Formula & Symmetry & Case & Functional & Work function [eV] \\
\hline
Mo$_2$BC (molybdenum borocarbide) & Cmcm, no. 63 & (101)-oriented surface & r2SCAN & 4.45 \\